Calculated properties

r2SCAN with semicore states run on InGaZnO4 in a low-density amorphous state at 4.75 g/cm³, 96 O atoms, sample 6, generated by quenching, no defect introduced (remark: such values missed their lab check; a learned potential made the glass) finished: avg. ¹⁷O QCC magnitude (C_Q, all sites) = 4.31 MHz, average absolute ¹⁷O NQCC (C_Q) across the 70 sites bonded to 3 metal cations = 4.96 MHz, average absolute ¹⁷O NQCC (C_Q) across the 26 sites bonded to 4 metal cations = 2.57 MHz